According to DD-r2SCAN, an Y dopant on a Si site in α-quartz SiO₂ (P3₂21, trigonal) (net magnetization 1 μB (q = 0), 0 μB (q = -1)) (remark: it has rearranged away from the named sites) has a mass-weighted displacement ΔQ between charge states 0 and -1 of 11.74 amu^½ Å and a peak atomic displacement for the 0/-1 charge-state pair of 1.02 angstrom.

At the r2SCAN meta-GGA level, an O atom (bonded to 1 In, 1 Ga and 1 Zn; to 2 In and 1 Ga without the defect; 3.33 Å from the defect) at interstitial H (charge -1; as a hydroxyl; nearest metals Ga at 2.4 Å, In at 2.6 Å, Ga at 2.7 Å, Zn at 2.8 Å and In at 3.3 Å) in a-InGaZnO₄ (remark: such values missed their lab check; a learned potential made the glass; it may ionize in a larger cell; metals trap two of the electrons, and in HSE06 such forms are almost never as stable as charge +1) shows an oxygen-17 quadrupolar coupling C_Q of 3.32 MHz and a ηQ of 0.62.